Calculated properties

[DFT-r2SCAN] ErMgPd in P-62m, no. 189, (0001) surface plane, top layer Er3Pd, then Mg3Pd2 and, on the other side, top layer Mg3Pd2, then Er3Pd: avg. surface energy γ_s = 1.15 J m⁻², mean direction-averaged surface stress (tensile positive) = 0.6 N/m